Computed values

When AlGaInO6Sc (#8) (-1.5% (001) biaxial strain) is calculated with PBE, the longest distance from Sc to its first shell of neighbours is 2.230 Å and the strain normal to the (001) plane is 0.974 %.
When yttrium scandium gallium nitride (YScGaN3) (#44) (at a pressure of 5 GPa) is calculated with PBEsol, the longest distance from Sc to its first shell of neighbours is 2.314 Å and the change in volume is -2.478 %.
We ran PBE on GaSc2AlB2N6 (Cm) (+1% uniaxial strain along [100]) and found that its longest distance from Sc to its first shell of neighbours is 2.590 Å and its mean transverse strain is -0.244 %.
When scandium gallium aluminum nitride (Sc3Ga2AlN6) (#8) (-0.8% (100) biaxial strain) is calculated with PBE, the longest distance from Sc to its first shell of neighbours is 2.117 Å and the strain normal to the (100) plane is 0.710 %.
When ScGeSbTe4 (Cmme) (+0.8% biaxial strain in the (001) plane) is calculated with PBE, the longest distance from Sc to its first shell of neighbours is 2.982 Å and the strain normal to the (001) plane is -0.622 %.
When scandium indium aluminum nitride (Sc2InAlN4) (#10) (ε_[001] = +1.5%, uniaxial) is calculated with PBE, the longest distance from Sc to its first shell of neighbours is 2.340 Å and the mean transverse strain is -0.331 %.
When lanthanum yttrium scandium oxide (LaYSc2O6) (#6) (at a pressure of 3 GPa) is calculated with PBE, the longest distance from Sc to its first shell of neighbours is 2.341 Å and the change in volume is -2.415 %.
When yttrium scandium indium nitride (YSc2In2N5) (#44) is calculated with r2SCAN, the longest distance from Sc to its first shell of neighbours is 2.341 Å.
When intermetallic ScZrGa2 (#47) is calculated with PBEsol, the longest distance from Sc to its first shell of neighbours is 3.044 Å.
When thortveitite-type scandium disilicate (-1% (001) biaxial strain) is calculated with PBEsol, the longest distance from Sc to its first shell of neighbours is 2.160 Å and the strain normal to the (001) plane is 1.025 %.
We ran PBE on Sc7InN8 (C2/m) (+2.25% uniaxial strain along [010]) and found that its longest distance from Sc to its first shell of neighbours is 2.322 Å and its mean transverse strain is -0.509 %.
We ran PBEsol on Au2O3Sc2Se3 (#5) (ε_[100] = -0.5%, uniaxial) and found that its longest distance from Sc to its first shell of neighbours is 1.943 Å and its mean transverse strain is 0.263 %.
When intermetallic ScNbSn4 (#22) (+2% (010) biaxial strain) is calculated with PBEsol, the longest distance from Sc to its first shell of neighbours is 3.234 Å and the strain normal to the (010) plane is -0.678 %.
We ran PBE on intermetallic Sc3V3Bi2 (#38) (at a pressure of 2 GPa) (remark: doubtful) and found that its longest distance from Sc to its first shell of neighbours is 3.205 Å and its change in volume is -2.484 %.
We ran PBEsol on ScGe (Cmcm) (-0.5% biaxial strain in the (100) plane) and found that its longest distance from Sc to its first shell of neighbours is 3.009 Å and its strain normal to the (100) plane is 0.366 %.
We ran PBEsol on scandium lead tantalum oxide (ScPb2TaO6) (#25) and found that its longest distance from Sc to its first shell of neighbours is 2.178 Å.
When ScTaO4 (Cmmm) is calculated with PBEsol, the longest distance from Sc to its first shell of neighbours is 2.144 Å.
When sodium hexafluoroscandate (#14) (-2% (001) biaxial strain) is calculated with PBEsol, the longest distance from Sc to its first shell of neighbours is 2.027 Å and the strain normal to the (001) plane is 1.895 %.
When ScAlO3 (C2/m) (+1.6% biaxial strain in the (001) plane) is calculated with PBEsol, the longest distance from Sc to its first shell of neighbours is 2.197 Å and the strain normal to the (001) plane is -0.915 %.
We ran PBEsol on scandium gallium nitride (Sc3Ga2N5) (#12) (-1.5% (100) biaxial strain) and found that its longest distance from Sc to its first shell of neighbours is 2.254 Å and its strain normal to the (100) plane is 0.984 %.
When gadolinium scandate (#62) (-0.5% (001) biaxial strain) is calculated with PBE, the longest distance from Sc to its first shell of neighbours is 2.132 Å and the strain normal to the (001) plane is 0.396 %.
We ran PBEsol on Sc2InGa3N6 (Pm) (-0.75% biaxial strain in the (010) plane) and found that its longest distance from Sc to its first shell of neighbours is 2.263 Å and its strain normal to the (010) plane is 0.447 %.
We ran r2SCAN on indium scandium aluminum nitride (In2ScAlN4) (#8) (ε_[100] = +2%, uniaxial) and found that its longest distance from Sc to its first shell of neighbours is 2.173 Å and its mean transverse strain is -0.612 %.
We ran PBEsol on GeSc2SeTe3 (Imm2) (-1.5% biaxial strain in the (100) plane) and found that its longest distance from Sc to its first shell of neighbours is 2.936 Å and its strain normal to the (100) plane is 0.282 %.